Task: estimate the HSE06 hybrid DFT result for orthorhombic YCuS$_{2}$ (space group Pnma).
Answer: theoretical lowest direct bandgap 2.75 eV

Q: What does r2SCAN with independent particles and HSE06's gap, at long wavelengths give for NaSbS2 (space group C2/m)?
A: The zero-frequency birefringence at the independent-particle level is 3.051 and the static refractive index in the independent-particle approximation is 4.23.